TiSi₂ (Fddd), random distribution of Al on the Si sublattice, Si-site fraction 9%, overall site fraction 6.2/100, no phonons, direction-averaged by LDA + Kubo-Greenwood on PBEsol geometries => ρ_res 16.5 μΩ·cm, residual electrical resistivity normalized by defect concentration 2.7 μΩ cm per % of sites
Ta₃₆Al₅₄C₁₀ in amorphous form, melt-quenched, frozen ions by LDA + Kubo-Greenwood on PBEsol geometries (remark: the same calculation in r2SCAN missed its lab check on glasses; a learned potential made the glass) => electrical resistivity in the T → 0 limit 183 μΩ·cm
NiAl (Pm3̄m), random distribution of S on the Al sublattice, Al-site fraction 6%, overall site fraction 2.8/100, no phonons, direction-averaged by r2SCAN + Kubo-Greenwood on PBEsol geometries => ρ_res 22.5 μΩ·cm, residual electrical resistivity normalized by defect concentration 8.0 μΩ cm per % of sites
Al₃Sc (Pm3̄m), random distribution of Ta on the Sc sublattice, Sc-site fraction 23%, overall site fraction 5.8/100, no phonons, direction-averaged by PBEsol + Kubo-Greenwood => ρ_res 24.8 μΩ·cm, residual electrical resistivity normalized by defect concentration 4.3 μΩ cm per % of sites